standard-density a-SiO2 network prepared by the bond-switch technique, one N2 molecule, at the bottleneck of one simulation cell, within a ring of 10 Si and 10 O, centered 2.62 Å from the nearest atom of the unperturbed glass, shortest contact N···O 2.61 Å
functional: r2SCAN+rVV10
remark: the glass is a bond-switching model
jump distance: 6.3 angstrom
maximum displacement of any glass atom between the initial and final states of the hop: 0.1 angstrom
diffusion barrier of that individual hop from its less stable site, with coarser settings: 0.37 eV
hopping barrier for that one jump from its deeper minimum, using coarser settings: 0.45 eV

fluorosilicate glass (SiOF) with 7% F (modelled as Si36F8O68), one Ar atom, at one cell's bottleneck, centred 2.44 Å from the nearest atom of the undisturbed glass, closest contact Ar to F 2.76 Å
functional: r2SCAN+rVV10
remark: the glass is a bond-switching model
jump distance: 5.3 angstrom
maximum displacement of any glass atom between the initial and final states of the hop: 0.7 angstrom
diffusion barrier of that individual hop from its less stable site, with coarser settings: 0.24 eV
hopping barrier for that one jump from its deeper minimum, using coarser settings: 0.26 eV

a-Si2N2O, one H2O molecule, diffusion bottleneck of a single cell, in an Si6N3O3 ring, centered 1.4 Å from the closest atom of the guest-free glass, closest contact d(H–O) = 1.47 Å
functional: r2SCAN+rVV10
remark: a learned potential made the glass; for the intact gas, which may also react with the glass
jump distance: 6.6 angstrom
maximum displacement of any glass atom between the initial and final states of the hop: 0.4 angstrom
diffusion barrier of that individual hop from its less stable site, with coarser settings: 4.16 eV
hopping barrier for that one jump from its deeper minimum, using coarser settings: 5.00 eV

a-Si4O5N2, one H2 molecule, diffusion bottleneck of a single cell, in an Si7N3O4 ring, centered 2.22 Å from the closest atom of the guest-free glass, closest contact d(H–O) = 2.25 Å
functional: r2SCAN+rVV10
remark: a learned potential made the glass
jump distance: 3.4 angstrom
maximum displacement of any glass atom between the initial and final states of the hop: 0.2 angstrom
diffusion barrier of that individual hop from its less stable site, with coarser settings: 0.02 eV
hopping barrier for that one jump from its deeper minimum, using coarser settings: 0.31 eV

PSG with a 1:8 P:Si atomic ratio (modeled as Si32P4O74), one CO2 molecule, at the bottleneck of one simulation cell, within a ring of 10 Si and 10 O, centered 2.09 Å from the nearest atom of the unperturbed glass, shortest contact C···O 2.52 Å
functional: r2SCAN+rVV10
remark: the glass is a bond-switching model
jump distance: 2.1 angstrom
maximum displacement of any glass atom between the initial and final states of the hop: 0.8 angstrom
diffusion barrier of that individual hop from its less stable site, with coarser settings: 0.10 eV
hopping barrier for that one jump from its deeper minimum, using coarser settings: 0.54 eV

Si27C18O45H54 model of organosilicate glass (SiCOH) with a methyl-to-silicon ratio of 2:3, one N2 molecule, at the bottleneck of one simulation cell, centered 1.8 Å from the nearest atom of the unperturbed glass, shortest guest–host contact N···H 2.45 Å
functional: r2SCAN+rVV10
remark: the glass is a bond-switching model; the gas only turns or shifts at the saddle; the top is approximate, as no saddle converged
jump distance: 0.1 angstrom
maximum displacement of any glass atom between the initial and final states of the hop: 0.6 angstrom
diffusion barrier of that individual hop from its less stable site, with coarser settings: 0.20 eV
hopping barrier for that one jump from its deeper minimum, using coarser settings: 0.20 eV

amorphous hydrogenated silicon carbonitride (a-SiCN:H) containing 21 at.% hydrogen (Si46N32C26H28 model), one He atom, at the bottleneck in one glass model, encircled by 9 Si, 5 C and 4 N atoms, centred 1.21 Å from the closest atom of the undistorted host, tightest contact 1.74 Å from guest He to host H
functional: r2SCAN+rVV10
remark: the glass is a bond-switching model; bonds of the glass change
jump distance: 7.5 angstrom
maximum displacement of any glass atom between the initial and final states of the hop: 0.1 angstrom
diffusion barrier of that individual hop from its less stable site, with coarser settings: 1.07 eV
hopping barrier for that one jump from its deeper minimum, using coarser settings: 1.17 eV

amorphous Si40C44H60 (SiC:H, [H] = 42 at.%), one Xe atom, at the bottleneck of one simulation cell, centered 1.04 Å from the nearest atom of the unperturbed glass, shortest guest–host contact Xe···H 2.36 Å
functional: r2SCAN+rVV10
remark: the glass is a bond-switching model; the top is approximate, as no saddle converged
jump distance: 6.8 angstrom
maximum displacement of any glass atom between the initial and final states of the hop: 0.7 angstrom
diffusion barrier of that individual hop from its less stable site, with coarser settings: 1.67 eV
hopping barrier for that one jump from its deeper minimum, using coarser settings: 3.68 eV

organosilicate glass (SiCOH) with one methyl group to three Si (modelled as Si30C10O55H30), one He atom, at one cell's bottleneck, centred 2.08 Å from the nearest atom of the undisturbed glass, closest contact He to H 2.19 Å
functional: r2SCAN+rVV10
remark: the glass is a bond-switching model
jump distance: 5.3 angstrom
maximum displacement of any glass atom between the initial and final states of the hop: 0.2 angstrom
diffusion barrier of that individual hop from its less stable site, with coarser settings: 0.05 eV
hopping barrier for that one jump from its deeper minimum, using coarser settings: 0.07 eV

borophosphosilicate glass (BPSG) with 3 B and 2 P atoms per 14 Si atoms (Si28B6P4O75 cell), one Ne atom, at the diffusion bottleneck of one supercell, ring containing 5 Si, 1 B, 1 P and 7 O, centred 2.04 Å from the nearest atom of the undistorted network, closest approach Ne···O 2.45 Å
functional: r2SCAN+rVV10
remark: the glass is a bond-switching model; the top is approximate, as no saddle converged
jump distance: 5.1 angstrom
maximum displacement of any glass atom between the initial and final states of the hop: 0.2 angstrom
diffusion barrier of that individual hop from its less stable site, with coarser settings: 0.26 eV
hopping barrier for that one jump from its deeper minimum, using coarser settings: 0.36 eV

hydrogenated a-Si containing 10 atomic percent hydrogen (represented by H12Si108), one Ar atom, diffusion bottleneck of a single cell, 12-atom Si ring, center 2.18 Å from the nearest atom of the guest-free host, shortest contact d(Ar–Si) = 2.61 Å
functional: r2SCAN+rVV10
remark: a learned potential made the glass
jump distance: 3.3 angstrom
maximum displacement of any glass atom between the initial and final states of the hop: 0.5 angstrom
diffusion barrier of that individual hop from its less stable site, with coarser settings: 0.62 eV
hopping barrier for that one jump from its deeper minimum, using coarser settings: 2.77 eV

sp²-bonded amorphous BN, one NH3 molecule, at one cell's bottleneck, in a ring of 7 B and 7 N atoms, centred 1.29 Å from the nearest atom of the undisturbed glass, closest contact N to B 1.45 Å
functional: r2SCAN+rVV10
remark: the glass is a bond-switching model; bonds of the glass change; for the intact gas, which may also react with the glass; a lower path may be missing
jump distance: 2.8 angstrom
maximum displacement of any glass atom between the initial and final states of the hop: 1.5 angstrom
diffusion barrier of that individual hop from its less stable site, with coarser settings: 1.53 eV
hopping barrier for that one jump from its deeper minimum, using coarser settings: 2.07 eV

carbon-bridged OSG (SiCOH) with bridging CH2:O = 1:3 (model Si32C16O48H32), one H2 molecule, at the diffusion bottleneck of one model cell, within a ring of 9 silicon, 1 carbon and 8 oxygen atoms, centred 2.17 Å from the nearest atom of the undistorted glass, with a closest contact of 2.06 Å between H and H
functional: r2SCAN+rVV10
remark: the glass is a bond-switching model
jump distance: 5.7 angstrom
maximum displacement of any glass atom between the initial and final states of the hop: 0.0 angstrom
diffusion barrier of that individual hop from its less stable site, with coarser settings: 0.40 eV
hopping barrier for that one jump from its deeper minimum, using coarser settings: 0.45 eV

a-Al2O3, one N2 molecule, at the bottleneck of one simulation cell, centered 0.73 Å from the nearest atom of the unperturbed glass, shortest guest–host contact N···O 1.95 Å
functional: r2SCAN+rVV10
remark: a learned potential made the glass; bonds of the glass change; for the intact gas, which may also react with the glass; the gas is partly an ion, which semilocal DFT favours; one of the path's saddles is unconfirmed, so the barrier may be too low; a lower path may be missing
jump distance: 0.9 angstrom
maximum displacement of any glass atom between the initial and final states of the hop: 1.0 angstrom
diffusion barrier of that individual hop from its less stable site, with coarser settings: 0.04 eV
hopping barrier for that one jump from its deeper minimum, using coarser settings: 0.99 eV

a-SiOₓ (x = 1.5, Si44O66 model), one H2 molecule, at the bottleneck of one simulation cell, within a ring of 8 Si and 7 O, centered 1.86 Å from the nearest atom of the unperturbed glass, shortest contact H···O 2.23 Å
functional: r2SCAN+rVV10
remark: the glass is a bond-switching model
jump distance: 3.1 angstrom
maximum displacement of any glass atom between the initial and final states of the hop: 0.3 angstrom
diffusion barrier of that individual hop from its less stable site, with coarser settings: 0.41 eV
hopping barrier for that one jump from its deeper minimum, using coarser settings: 0.41 eV

silicon oxycarbide (amorphous, 9 at% C, 0 at% H, model formula Si42C10O64), one H2 molecule, diffusion bottleneck of a single cell, in an Si12C1O11 ring, centered 2.84 Å from the closest atom of the guest-free glass, closest contact d(H–O) = 2.49 Å
functional: r2SCAN+rVV10
remark: the glass is a bond-switching model
jump distance: 5.1 angstrom
maximum displacement of any glass atom between the initial and final states of the hop: 0.0 angstrom
diffusion barrier of that individual hop from its less stable site, with coarser settings: 0.03 eV
hopping barrier for that one jump from its deeper minimum, using coarser settings: 0.05 eV

amorphous hydrogenated silicon carbonitride (a-SiCN:H) containing 39 at.% hydrogen (Si36N22C28H54 model), one CO2 molecule, at the bottleneck in one glass model, encircled by 13 Si, 10 C and 3 N atoms, centred 1.98 Å from the closest atom of the undistorted host, tightest contact 2.27 Å from guest O to host H
functional: r2SCAN+rVV10
remark: the glass is a bond-switching model; for the intact gas, which may also react with the glass
jump distance: 3.1 angstrom
maximum displacement of any glass atom between the initial and final states of the hop: 0.7 angstrom
diffusion barrier of that individual hop from its less stable site, with coarser settings: 0.05 eV
hopping barrier for that one jump from its deeper minimum, using coarser settings: 0.63 eV

a-HfO2, one Ne atom, at the bottleneck of one simulation cell, within a ring of 4 Hf and 4 O, centered 1.47 Å from the nearest atom of the unperturbed glass, shortest contact Ne···O 2.12 Å
functional: r2SCAN+rVV10
remark: a learned potential made the glass; bonds of the glass change
jump distance: 3.6 angstrom
maximum displacement of any glass atom between the initial and final states of the hop: 0.3 angstrom
diffusion barrier of that individual hop from its less stable site, with coarser settings: 1.19 eV
hopping barrier for that one jump from its deeper minimum, using coarser settings: 1.33 eV

a-Al2SiO5, one Ar atom, at the bottleneck of one simulation cell, within a ring of 5 Al and 5 O, centered 1.04 Å from the nearest atom of the unperturbed glass, shortest contact Ar···O 2.46 Å
functional: r2SCAN+rVV10
remark: a learned potential made the glass; bonds of the glass change
jump distance: 6.3 angstrom
maximum displacement of any glass atom between the initial and final states of the hop: 0.5 angstrom
diffusion barrier of that individual hop from its less stable site, with coarser settings: 1.56 eV
hopping barrier for that one jump from its deeper minimum, using coarser settings: 2.14 eV

amorphous SiOCN with 11 at.% H (Si40O40N18C10H14 model), one Ne atom, diffusion bottleneck of a single cell, in an Si7N2O5 ring, centered 1.73 Å from the closest atom of the guest-free glass, closest contact d(Ne–O) = 2.31 Å
functional: r2SCAN+rVV10
remark: the glass is a bond-switching model
jump distance: 5.8 angstrom
maximum displacement of any glass atom between the initial and final states of the hop: 0.0 angstrom
diffusion barrier of that individual hop from its less stable site, with coarser settings: 1.15 eV
hopping barrier for that one jump from its deeper minimum, using coarser settings: 1.15 eV